Crystal & Space group & Method & Rigidity modulus [GPa] & E [GPa] & Poisson ratio (ν) & ρ [g/cm3] & Bulk modulus under hydrostatic loading [GPa] & Elastic anisotropy index Aᵁ \\
\hline
Zr5Pb3Se & P63/mcm & r2SCAN & 63.6 & 160 & 0.26 & 9.55 & 109 & 0.07 \\
CoNi6Zn & No. 123 & r2SCAN & 94.7 & 246 & 0.30 & 9.16 & 204 & 1.2 \\